Bi3NiPt (P21/m), at a pressure of 2 GPa / r²SCAN+rVV10 / volume 22 Å³/atom
Ta3Ti2W3 (Immm), +0.8% uniaxial strain along [001] / HISS / volume 17 Å³/atom